Calculated properties

amorphous In-Ga-Zn oxide (In:Ga:Zn = 1:4:1), O atom (bonded to 4 Ga; 3.94 Å from the defect) at an O vacancy holding one H (charge +1; as H on metal; the missing O was bonded to 2 Ga and 1 Zn; nearest metals Ga at 1.7 Å, Ga at 2.2 Å, Zn at 2.7 Å, Ga at 2.9 Å and Ga at 3.5 Å) | r²SCAN (remark: such values missed their lab check; a learned potential made the glass) | quadrupole coupling C_Q of ¹⁷O 1.75 MHz | field-gradient asymmetry η 0.16
amorphous InZnO_x (In/Zn = 1/5), O atom (bonded to 1 In and 3 Zn; 2.60 Å from the defect) at an O vacancy holding two H (charge +2; as one H on metal and a hydroxyl; the missing O was bonded to 2 In and 2 Zn; nearest metals Zn at 1.8 Å, In at 2.4 Å, In at 2.4 Å, Zn at 2.8 Å and Zn at 3.6 Å) | HSE06 on r2SCAN geometries (remark: such values missed their lab check; a learned potential made the glass) | quadrupole coupling C_Q of ¹⁷O 2.52 MHz
amorphous Ga-Zn oxide (Ga:Zn = 1:2), O atom (bonded to 1 Ga and 2 Zn; 3.77 Å from the defect) at an O vacancy holding one H (charge +1; as H on metal; the missing O was bonded to 1 Ga and 3 Zn; nearest metals Zn at 1.7 Å, Zn at 2.3 Å, Zn at 2.5 Å, Zn at 2.6 Å and Ga at 3.3 Å) | LAK on r2SCAN geometries (remark: such values missed their lab check; a learned potential made the glass; includes a lasting rearrangement of the glass) | quadrupole coupling C_Q of ¹⁷O 4.15 MHz
amorphous InGaZnO4 of low density (5.24 g/cm³), O atom (bonded to 3 Ga; 3.45 Å from the defect) at an O vacancy holding one H (charge -1; as H on metal; the missing O was bonded to 2 In and 1 Zn; nearest metals In at 1.5 Å, In at 1.8 Å, Zn at 2.1 Å, Ga at 3.3 Å and Zn at 3.5 Å) | HSE06 on r2SCAN geometries (remark: such values missed their lab check; a learned potential made the glass; it may ionize in a larger cell; metals trap two of the electrons, and in HSE06 such forms are almost never as stable as charge +1; the sign means little, as η is near 1) | quadrupole coupling C_Q of ¹⁷O 3.82 MHz
amorphous InGaO_x (In/Ga = 2/1), O atom (bonded to 1 In and 2 Ga; to 2 In and 2 Ga without the defect; 2.14 Å from the defect) at an O vacancy (charge +2; the missing O was bonded to 2 In and 2 Ga; nearest metals Ga at 2.3 Å, Ga at 2.3 Å, In at 2.4 Å, In at 2.4 Å and In at 3.6 Å) | LAK on r2SCAN geometries (remark: such values missed their lab check; a learned potential made the glass; the sign means little, as η is near 1) | quadrupole coupling C_Q of ¹⁷O 3.94 MHz
Ga2O3 with an amorphous structure, O atom (bonded to 3 Ga; 3.82 Å from the defect) at interstitial H (charge -1; as a hydroxyl; nearest metals Ga at 2.5 Å, Ga at 2.6 Å, Ga at 3.1 Å, Ga at 3.1 Å and Ga at 3.2 Å) | r²SCAN (remark: such values missed their lab check; a learned potential made the glass; metals trap two of the electrons; includes a lasting rearrangement of the glass) | quadrupole coupling C_Q of ¹⁷O 6.06 MHz | field-gradient asymmetry η 0.12
amorphous oxide with a metal composition of In:Ga:Zn = 1:3:2, O atom (bonded to 1 In, 1 Ga and 2 Zn; 3.64 Å from the defect) at an O vacancy holding two H (charge +2; as one H on metal and a hydroxyl; the missing O was bonded to 2 Ga and 2 Zn; nearest metals Zn at 1.5 Å, Ga at 1.9 Å, Zn at 2.2 Å, Ga at 2.3 Å and Ga at 3.3 Å) | r²SCAN (remark: such values missed their lab check; a learned potential made the glass) | quadrupole coupling C_Q of ¹⁷O 3.60 MHz | field-gradient asymmetry η 0.37
amorphous Ga-Zn oxide (Ga:Zn = 1:1), O atom (bonded to 2 Ga and 1 Zn; 2.78 Å from the defect) at an O vacancy holding two H (charge 0; as two H on metals; the missing O was bonded to 2 Ga and 1 Zn; nearest metals Ga at 1.8 Å, Ga at 1.9 Å, Zn at 2.4 Å, Zn at 2.6 Å and Ga at 3.4 Å) | LAK on r2SCAN geometries (remark: such values missed their lab check; a learned potential made the glass; includes a lasting rearrangement of the glass) | quadrupole coupling C_Q of ¹⁷O 3.63 MHz
amorphous GaZnO_x (Ga/Zn = 2/1), O atom (bonded to 3 Ga; 3.12 Å from the defect) at an O vacancy holding two H (charge 0; as two H on metals; the missing O was bonded to 2 Ga and 2 Zn; nearest metals Ga at 2.2 Å, Ga at 2.4 Å, Zn at 2.5 Å, Zn at 2.6 Å and Ga at 3.6 Å) | LAK on r2SCAN geometries (remark: such values missed their lab check; a learned potential made the glass) | quadrupole coupling C_Q of ¹⁷O 5.91 MHz
amorphous InZnO_x (In/Zn = 2/1), O atom (bonded to 2 In and 2 Zn; 2.93 Å from the defect) at interstitial H (charge +1; as a hydroxyl; nearest metals Zn at 2.3 Å, Zn at 2.4 Å, In at 2.7 Å, Zn at 2.9 Å and In at 2.9 Å) | r²SCAN (remark: such values missed their lab check; a learned potential made the glass) | quadrupole coupling C_Q of ¹⁷O 2.93 MHz | field-gradient asymmetry η 0.30
amorphous oxide with a metal composition of In:Ga:Zn = 2:3:1, O atom (bonded to 1 In and 1 Ga; 3.86 Å from the defect) at interstitial H (charge +1; as a hydroxyl; nearest metals Ga at 2.6 Å, In at 2.7 Å, In at 2.7 Å, Zn at 3.2 Å and Ga at 3.2 Å) | r²SCAN (remark: such values missed their lab check; a learned potential made the glass; includes a lasting rearrangement of the glass) | quadrupole coupling C_Q of ¹⁷O -6.19 MHz | field-gradient asymmetry η 0.70
amorphous InGaO_x (In/Ga = 1/5), O atom (bonded to 1 In and 2 Ga; 1.77 Å from the defect) at interstitial H (charge +1; as a hydroxyl; nearest metals Ga at 2.3 Å, Ga at 2.5 Å, Ga at 2.6 Å, Ga at 2.7 Å and Ga at 2.9 Å) | HSE06 on r2SCAN geometries (remark: such values missed their lab check; a learned potential made the glass) | quadrupole coupling C_Q of ¹⁷O 4.19 MHz